{"compound": "ordered Hf0.5Ti0.5N", "space_group": "P63/mmc, hexagonal", "system": "neutral antisite Hf on the Ti sublattice (Hf_Ti), 32 atoms per supercell, pure elements as reference", "method": "DFT-HSE06", "remark": "doubtful: it includes the strain energy of another functional's geometry", "defect formation energy [eV]": -0.06}